DFT results

Calculations on a Se-site vacancy in zinc(II) selenide (charge +2, atom: Se with 4 Zn at 2.37 to 2.49 Å, 4.0 Å from the defect) with PBEsol ΔSCF on r2SCAN geometries (remark: such values missed their lab check, which had only other elements) yield a Se 3d core-level shift (CLS) referenced to the ideal bulk crystal of 0.72 eV.